Computed values

| crystal | system | method | remark | energy of mixing from WMoTe4 and WMoS4 as such sheets [meV/atom] |
|---|---|---|---|---|
| MoWTe3S | sheet | LAK | doubtful: it includes the strain energy of another functional's geometry | 32.09 |